DFT results

[DFT-r2SCAN] rhombohedral NaScAg2Cl6 (space group R3), under 1.5 GPa: volume = 22.9 Å³ per atom
[DFT-PBEsol] orthorhombic Ca2Co2Cu (space group Immm), 120° magnetic spiral: density of states within about 0.4 eV of the Fermi level = 1.023 states/eV per atom, largest spin moment on one atom = 0.954 μB, energy relative to the parallel start = -7.597 meV per Co atom
[MACE-MPA-0 (machine-learned potential)] trigonal Sc2TiN3 (space group P-3m1): volume = 10.8 Å³ per atom
[GFN1-xTB (tight binding)] GeC (space group R3m): electron effective mass = 0.35 electron masses
[MACE-MPA-0 (machine-learned potential)] tetragonal ZrFe2In (space group P4/mmm): shear modulus (Hill average) = 60.15 GPa, Young's modulus (Hill average) = 153.9 GPa, elastic constant C11 = 188.4 GPa, elastic constant C12 = 78.88 GPa, elastic constant C13 = 84.72 GPa, elastic constant C33 = 172.8 GPa
[DFT-HSE06] rhombohedral TlLi2BiCl6 (space group R-3), under 1 GPa: volume = 28.1 Å³ per atom
[DFT-PBEsol] rhombohedral Y2Ti2Rh3 (space group R-3m): density of states within about 0.2 eV of the Fermi level = 0.675 states/eV per atom
[PET-MAD-S 1.6 (machine-learned potential)] BaAs (space group P-6m2): lowest optical phonon at the zone centre (negative if imaginary) = 81.59 cm⁻¹
[HSE06+D3] α-CO, under 1.5 GPa: lattice constant a = 5.216 Å, density = 1.311 g/cm³, mean distance to the nearest neighbour = 1.130 Å, shortest distance from C to its first shell of neighbours = 1.130 Å, longest distance from C to its first shell of neighbours = 1.130 Å, change in volume = -19.56 %; vs observed: CO (solid, P213) at ambient pressure: density 1.05 g/cm³ (corrected to 0 K); CO (α, P213) at ambient pressure: a = 5.647 Å
[DFT-PBEsol] orthorhombic CdPbBiSb (space group I212121): formation energy = 0.15 eV per atom
[HISS] cubic perovskite NaNbO3 (remark: doubtful): electron effective mass = 0.42 electron masses
[DFT (LDA)] trigonal Si2Se3 (space group P-31m): density of states within about 0.2 eV of the Fermi level = 0.384 states/eV per atom
[PET-OMat-S (machine-learned potential)] V2Co (space group P-3m1) (remark: without LO-TO splitting): highest zone-center phonon = 280 cm⁻¹
[revTPSS] Ca2AgPt3 (space group R-3m): density of states within about 0.2 eV of the Fermi level = 0.555 states/eV per atom
[DFT-HSE06] orthorhombic Ag2GeSSe2 (space group Cmc21), (001) in-plane biaxial strain of -1.2%: computed smallest direct gap = 1.349 eV, energy relative to the unstrained cell = 1.782 meV/atom, mean in-plane stress, positive in tension = -0.949 GPa
[DD-RSH-CAM] tetragonal CsKCa2P2 (space group P4mm): onset of strong absorption (10 per μm) = 3.431 eV, reflectance at 589 nm = 16.84 %, refractive index at 589 nm = 2.392, extinction coefficient at 589 nm = 0.000, refractive index at 193 nm = 1.277, extinction coefficient at 193 nm = 1.732
[DFT-PBEsol] Pb4GeS2Se3 (space group R-3m), -1.5% biaxial strain in the (11-20) plane: volume = 25.4 Å³ per atom
[rMS-RPBEl] trigonal Au2In2Sb (space group P-3m1): volume = 23.9 Å³ per atom
[DFT-HSE06] trigonal WMoCo8Al2 (space group P3m1): density of states within about 0.4 eV of the Fermi level = 0.379 states/eV per atom, spin polarisation near the Fermi level = -8.24 %, largest spin moment on one atom = 2.035 μB
[revPBE0] R-Nb2O5: computed band gap = 4.57 eV; vs observed: Nb2O5 (amorphous): band gap 3.4 eV
[PET-MAD-S 1.6 (machine-learned potential)] tetragonal BaZrN2 (space group I-42d): shear modulus (Hill average) = 26.10 GPa, Young's modulus (Hill average) = 71.12 GPa, elastic constant C11 = 184.5 GPa, elastic constant C12 = 64.27 GPa, elastic constant C13 = 73.42 GPa, elastic constant C33 = 76.28 GPa
[r2SCAN+D3(BJ)] NbSeSH (space group R3m), -4.5% uniaxial strain along [11-20]: computed smallest direct gap = 2.425 eV
[PBEsol+DMFT] tetragonal Fe5GaAl2 (space group P42/mmc): largest lasting moment of a d shell in the paramagnet = 2.178 μB, largest instantaneous moment of a d shell = 2.513 μB
[DFT-PBEsol] Fe5Pt4Co (space group P4/mmm): computed band gap = 0.00 eV
[DFT (LDA)] orthorhombic Sr4SnGeO8 (space group Cmmm): computed band gap = 2.69 eV
[WC] Nb6Cr2Sn (space group Imm2): density of states within about 0.2 eV of the Fermi level = 1.052 states/eV per atom
[DFT-r2SCAN] monoclinic Ni3Sn4 (space group C2/m), shear strain of +1.5% between the [001] and [010] directions: mean distance to the nearest neighbour = 2.580 Å, shortest distance from Ni to its first shell of neighbours = 2.534 Å, longest distance from Ni to its first shell of neighbours = 2.746 Å
[DFT-HSE06] monoclinic Sr2FeNbO6 (space group C2/m), +2.4% [010] uniaxial strain (remark: not the ground state): largest spin moment on one atom = 4.179 μB, energy relative to the unstrained cell = 5.304 meV/atom, uniaxial stress, positive in tension = 5.670 GPa
[rMS-RPBEl] rhombohedral SrMg2Au2Si2 (space group R-3m): formation energy = -0.51 eV per atom
[rev-vdW-DF2] TiZrS2Se2 (space group P-3m1): density of states within about 0.2 eV of the Fermi level = 0.276 states/eV per atom, shear modulus (Hill average) = 26.23 GPa, Young's modulus (Hill average) = 63.80 GPa, elastic constant C11 = 118.2 GPa, elastic constant C12 = 23.73 GPa, elastic constant C13 = 12.19 GPa
[DFT (LDA)] Ba2I3Br (space group P-3m1): volume = 35.9 Å³ per atom
[DFT-HSE06] Mg4Au3In (space group P4/mmm): computed band gap = 0.00 eV